Simulation summary

Within optB88-vdW, Mg3RhAl3Si2 [No. 189] (remark: doubtful: it includes the strain energy of another functional's geometry) is found to have an enthalpy of formation of -0.26 eV per atom.
Within r2SCAN meta-GGA, the (10-11) RaAs2O6 surface [No. 162] (thickness t = 10.4 Å) is found to have an E_vac − E_CBM of 3.28 eV.
A neutral Sn vacancy defect (Vac_Sn) in AgSn2 [No. 139] (Ag-rich environment, 27 atoms per supercell) was studied in r2SCAN meta-GGA, where its E_form equals 0.37 eV.
Within revTPSS, an As dopant on a P site (As_P) in Hf4FeP [No. 124] (1 of 4 replaced) (remark: doubtful: it includes the strain energy of another functional's geometry) is found to have a substitution energy of 0.47 eV.
Within MS1, a S dopant on a N site (S_N) (next to 2 Hf, 2 Ti and 2 Zr) in ordered Hf0.5ZrTi0.5N [No. 38] (1 of 8 replaced) is found to have a density of states within about 0.4 eV of the Fermi energy of 0.467 states/eV per atom.
Within optB88-vdW+U, ordered MgW0.5Mo0.5O3 [No. 146] is found to have a density of states within about 0.4 eV of the Fermi energy of 0.347 states/eV per atom, a DOS spin polarization near EF of -77.79 % and a largest atomic spin magnetic moment of 2.491 μ_B.
Within r2SCAN meta-GGA, MnFeBr4 [No. 166] is found to have a DOS spin polarization near EF of -99.99 % and a largest atomic spin magnetic moment of 4.598 μ_B.
ordered Cs0.5Rb1.5AgP0.5As0.5 [No. 6] was studied in MACE-MPA-0 (machine-learned potential), where its enthalpy of formation equals -0.33 eV per atom.
the (11-20) KTlAu2Te2 surface [No. 164] (thickness t = 11.6 Å) was studied in r2SCAN+SOC, where its theoretical band gap equals 0.94 eV.
Within r2SCAN+rVV10, a Mn dopant on a Rh site (Mn_Rh) in ScRhCu2 [No. 123] (1 of 8 replaced) is found to have a density of states within about 0.4 eV of the Fermi energy of 0.263 states/eV per atom, a DOS spin polarization near EF of -16.19 %, a total spin magnetic moment of the cell of 2.176 μ_B and a largest atomic spin magnetic moment of 3.288 μ_B.
CuIn2Sb2 [No. 14] was studied in PET-OMAD-S (machine-learned potential), where its volume equals 23.4 A^3/atom.
Within DFT (PBEsol), a Cd dopant on an Al site (Cd_Al) in CuAlSTe [No. 24] (1 of 8 replaced) is found to have a substitution energy of 0.93 eV.
Hf5VNb2Co4 [No. 139] was studied in DFT (PBEsol) (remark: doubtful: the cell and its end members may not have kept one structure), where its ΔH_mix relative to V3NbCo2 (P4/mmm) and Hf3NbCo2 (P4/mmm) equals 66.66 meV per atom.
Within r2SCAN+SOC, a Sb dopant on a Ge site (Sb_Ge) (site 2 of 5) in ordered Sn0.3125Ge0.3125Si0.375 [No. 8] (20% Sb doping) is found to have a theoretical HOMO-LUMO gap of 0.000 eV.
A slab cut parallel to the (110) plane of ScZrPtPd (thickness: approx. 9 Å) was studied in rVV10, where its density of states within about 0.2 eV of the Fermi energy equals 0.985 states/eV per atom.
Within rVV10, YCuMnTe3 [No. 63] is found to have a density of states within about 0.4 eV of the Fermi energy of 0.314 states/eV per atom, a DOS spin polarization near EF of -4.68 %, a GH of 11.36 GPa, a Hill-averaged Young's modulus of 29.76 GPa, a largest atomic spin magnetic moment of 4.098 μ_B and a Hill-averaged Poisson ratio of 0.310.
Within r2SCAN meta-GGA, neutral interstitial C (C_i) in ordered Hf0.5Ti0.5C [No. 129] (periodic cell with 32 atoms) is found to have a largest atomic shift in the host crystal of 0.438 angstrom.
A neutral Ga vacancy defect (Vac_Ga) (4-fold site) in Ba2Au4Ga3Sn [No. 115] (30-atom cell, chemical potentials of the pure elements) was studied in HSE06 hybrid DFT (remark: doubtful: it includes the strain energy of another functional's geometry), where its E_form equals 0.47 eV.
A neutral Ga vacancy defect (Vac_Ga) (site 1 of 3) in ordered Ga0.5Al0.5As [No. 156] (periodic cell with 48 atoms) was studied in r2SCAN meta-GGA (remark: doubtful: the moment doesn't fit the electron count, so bands are partly filled on this k-mesh), where its total spin magnetic moment of the cell equals 1.11 μ_B and its largest atomic spin magnetic moment equals 0.259 μ_B.
ordered Nb2WSi0.5Ge1.5 [No. 38] was studied in DFT (PBEsol), where its density of states within about 0.4 eV of the Fermi energy equals 0.607 states/eV per atom, its GH equals 111.7 GPa, its Hill-averaged Young's modulus equals 285.3 GPa, its highest zone-center phonon frequency of the computed cell equals 415.4 cm⁻¹, its ΔH_mix relative to Nb2WSi2 (P4/mbm) and Nb2WGe2 (P4/mbm) equals -0.026 meV per atom and its Hill-averaged Poisson ratio equals 0.277.
Within HSEsol, a neutral Sc vacancy (site 2 of 2) in YScN2 [Pmmm] (24-atom cell) (remark: doubtful: the moment doesn't fit the electron count, so bands are partly filled on this k-mesh) is found to have a theoretical largest energy gap near the Fermi level of 0.365 eV, a theoretical HOMO-LUMO gap of 0.000 eV, a total spin magnetic moment of the cell of 2.727 μ_B and a largest atomic spin magnetic moment of 0.372 μ_B.
A Co dopant on a Fe site (Co_Fe) (14-fold site) in Fe3GaAl2 [No. 123] (1 of 12 replaced) was studied in r2SCAN meta-GGA (remark: doubtful: the average over energy may be far from the value at the Fermi level itself, and can even change the other way), where its DOS spin polarization near EF equals -43.18 %.
Co4P4TeSe3 [Pc] was studied in r2SCAN meta-GGA, where its hole eff. mass (directional harmonic avg.) equals 0.525 m_e, its GH equals 106.3 GPa, its Hill-averaged Young's modulus equals 251.1 GPa, its ΔH_mix relative to CoPSe (Pbca) and CoPTe (Pbca) equals 20.51 meV per atom, its Hill-averaged Poisson ratio equals 0.181 and its aggregate compressional wave velocity VP equals 6.457 km/s.
A Te dopant on a Se site (Te_Se) (2-fold site) in a sheet of WSnS2Se2 (25% Te doping) was studied in DFT (PBEsol), where its density of states within about 0.4 eV of the Fermi energy equals 0.389 states/eV per atom.